DFT-HSE06 gives a (100)-oriented surface of Ni3GeSi2 [P21/m] (11.4 Å thick) a density of states within about 0.2 eV of the Fermi level of 0.251 states/eV per atom.
DFT (LDA) predicts that a Cd_{Ti} center in L12 titanium trialuminide [Pm-3m] (substituted fraction x = 1/8) (remark: doubtful: it includes the strain energy of another functional's geometry) has a substitution energy of 2.66 eV.
DFT-PBEsol predicts that CoNi5Cu10 [Cmmm] has a net moment of 0.15 μB per atom.
HLE17 gives a Sr_{Bi} center in Bi2Ge3O9 [P63/m] (substituted fraction x = 1/4) a net spin moment of the cell of 1.021 μB and a largest spin moment on one atom of 0.189 μB.
DFT (LDA) gives the (11-20) surface of NaBC [P63/mmc] (7.0 Å film) (remark: doubtful: it includes the strain energy of another functional's geometry) a surface energy of 1.73 J/m².
DFT-r2SCAN gives BeZnS2 [Cm] a computed band gap of 3.49 eV.
WC predicts that hR24-tungsten triboride (remark: doubtful: it includes the strain energy of another functional's geometry) has an energy of formation of -0.32 eV per atom.
mBEEF gives a 2D form of HfBiTe [R-3m] (number of layers: 1) (remark: doubtful: it includes the strain energy of another functional's geometry) an energy of formation of -0.40 eV per atom.